DFT results

When a single F atom on free-standing single-layer 1H-WSe2 with a monovacancy in the upper Se plane (where it lands from above) is calculated with r2SCAN+rVV10, the maximum guest harmonic frequency in the rigid-sheet approximation is 372 cm^-1, the 2nd highest harmonic normal-mode frequency of the guest with all host atoms fixed is 314 cm^-1 and the 3rd highest harmonic wavenumber of the guest with the sheet frozen is 247 cm^-1.

We ran r2SCAN+rVV10 on one Si atom on substrate-free graphene with a hexagonal six-vacancy cluster and O_C substitutions at its 6 rim sites (permeation TS) (remark: bonds of the sheet break open) and found that its maximum guest harmonic frequency in the rigid-sheet approximation is 415 cm^-1 and its 2nd highest harmonic normal-mode frequency of the guest with all host atoms fixed is 161 cm^-1.

When one H atom on free-standing monolayer h-BN with a four-atom hole (one N and its three neighbours) whose 6 rim atoms each carry one H (at the transition state for passing through) is calculated with r2SCAN+rVV10 (remark: changing places with one of the sheet's atoms may be far easier), the maximum guest harmonic frequency in the rigid-sheet approximation is 566 cm^-1, the 2nd highest harmonic normal-mode frequency of the guest with all host atoms fixed is 424 cm^-1 and the 3rd highest guest frequency from a partial Hessian with the sheet frozen, negative if imaginary is -256 cm^-1.

When one Se atom on isolated single-layer h-BN with a tetravacancy (N + 3 nearest neighbours) whose 6 rim atoms are O-substituted (permeation TS) is calculated with r2SCAN+rVV10 (remark: within the noise), the 3rd highest guest frequency from a partial Hessian with the sheet frozen, negative if imaginary is -73 cm^-1.

We ran r2SCAN+rVV10 on atomic fluorine (one atom) on free-standing perfect graphene (as landed) and found that its maximum guest harmonic frequency in the rigid-sheet approximation is 449 cm^-1, its 2nd highest harmonic normal-mode frequency of the guest with all host atoms fixed is 231 cm^-1 and its 3rd highest harmonic wavenumber of the guest with the sheet frozen is 226 cm^-1.

We ran r2SCAN+rVV10 on one Se atom on free-standing monolayer 1H-MoS2 with two S vacancies, one in each face and as close as they can be (where it lands) and found that its maximum guest harmonic frequency in the rigid-sheet approximation is 229 cm^-1, its 2nd highest harmonic normal-mode frequency of the guest with all host atoms fixed is 200 cm^-1 and its 3rd highest harmonic wavenumber of the guest with the sheet frozen is 199 cm^-1.